First-principles data

r2SCAN+rVV10 gives CuCdZnTe3 (C2/m) a calculated band gap E<sub>g</sub> of 0.18 eV.
DFT-r2SCAN gives BaGe4O9 (Pnc2) an E<sub>form</sub> of -2.06 eV per atom.
DFT-r2SCAN gives triclinic B1 Fe15 Ge1 Mn39 (P1) a net magnetic moment μ of 0.00 μB per atom.
DFT-HSE06 gives Cd<sub>3</sub>Al<sub>2</sub>Si<sub>3</sub>O<sub>12</sub> garnet a calculated band gap E<sub>g</sub> of 4.96 eV.